Compound  Space group  Theory  Result
Bi2Se3  Immm  r2SCAN+rVV10, under hydrostatic pressure  bulk modulus B under hydrostatic conditions 26 GPa
orthorhombic Ge₂ON₂  Cmc2₁  r2SCAN+rVV10, under hydrostatic pressure  bulk modulus B under hydrostatic conditions 80 GPa
tetragonal KNaAl₂Se₄  I422  r2SCAN+rVV10, under hydrostatic pressure  bulk modulus B under hydrostatic conditions 31 GPa
monoclinic KTaMo₂O₉  Cm  r2SCAN, under hydrostatic pressure  bulk modulus B under hydrostatic conditions 80 GPa
monoclinic NaPb₂SbTe₄  C2/m  r2SCAN+rVV10, under hydrostatic pressure  bulk modulus B under hydrostatic conditions 35 GPa
hexagonal KBeSb  P6̄m2  r2SCAN, under hydrostatic pressure  bulk modulus B under hydrostatic conditions 31 GPa
RaBiO2Br  Cmcm  r2SCAN+rVV10, under hydrostatic pressure  bulk modulus B under hydrostatic conditions 36 GPa
Sr2PdO3  Immm  r²SCAN  bulk modulus B under hydrostatic conditions 105 GPa; highest zone-centre vibrational wavenumber excluding the longitudinal-optical (LO) shift 624 cm-1
antifluorite dipotassium telluride  -  r2SCAN+rVV10, under hydrostatic pressure  bulk modulus B under hydrostatic conditions 15 GPa
rhombohedral LaPaO₄  R3̄m  r2SCAN, under hydrostatic pressure  bulk modulus B under hydrostatic conditions 188 GPa